DFT results

formula; space group; method; net moment [μB per atom]
Rb2Pt3S4; Fmmm, No. 69; r2SCAN; 0.0
PaIr3B2; P4/mmm, No. 123; r2SCAN; 0.0